Computed values

Formula & Space group & Theory & Remark & Energy of mixing from ZrCo6Si6 and ZrNi6Si6 in the P6/mmm structure [meV/atom] \\
\hline
Co5 Ni1 Si6 Zr1 & Cmm2 & LDA & doubtful: it includes the strain energy of another functional's geometry & 3.639 \\